DFT results

According to r²SCAN+rVV10, K2Pb(SeO4)2 (R-3m) has a volume per atom of 14.9 Å^3/atom.
According to DFT-PBEsol, the (332) surface of Hf2Si (I4/mcm) has a surface energy σ of 2.42 J/m2.
According to DFT-PBEsol, the (10-1) surface of Zr2CoP (P21/m) (no spin) has a work function of 3.29 eV.
At the r²SCAN+U ΔSCF, scaled to measurement level, BaGa2GeS6 (P1) shows an estimated E$_{abs}$ (Ce³⁺, lowest 4f→5d) of 3.38 eV.